Simulation summary

6H-SZn, (10-10) surface, 7.8 Å thick film by HSE06@PBE -> ionisation energy 5.87 eV [measured: SZn (phase not stated): ionisation energy 7.5 eV (photothreshold)]
Cd2ClP (R3m), (11-20) surface, 8.6 Å thick film by r2SCAN -> ionisation energy 5.53 eV
MoSeTe (P-3m1), 2D slab, 2-layer by LDA -> ionisation energy 4.36 eV
CuPt-ordered GaAs0.5Sb0.5 (R3m), (11-20) surface, 8.5 Å thick film by r2SCAN -> ionisation energy 4.96 eV